We ran r2SCAN with HSE06 band edges on TiSi2 on Si(111), with segregated B (remark: this method failed its lab check) and found that its n-type SBH is 0.53 eV and its p-type SBH is 0.58 eV.

When ScSi(111) [Cmcm]/4H SiC(112̄0) is calculated with r2SCAN+rVV10 with HSE06 band edges (remark: this method failed a lab check: a barrier's change between two metals on one substrate), the n-type SBH is 1.69 eV and the p-type SBH is 1.46 eV.

We ran DFT-r2SCAN on Cl_i at the CoSi₂(001)/Si₀.₅Ge₀.₅(001) interface (areal density 1.62 × 10¹⁴ cm⁻²) (remark: a lone dopant may differ; an idealized interface; this method failed its lab check) and found that its Schottky barrier height for electrons is 0.35 eV and its SBH for holes is 0.25 eV.

When a film of Rh(001) on rock salt-structured NaF(001) is calculated with r2SCAN+rVV10 with HSE06 band edges, the n-type SBH is 4.37 eV.